Simulation summary

W2MnFe3 in No. 166 by r²SCAN => ⟨q_Bader⟩(W) 0.19 e, ⟨q_Bader⟩(Mn) 0.15 e, ⟨q_Bader⟩(Fe) -0.18 e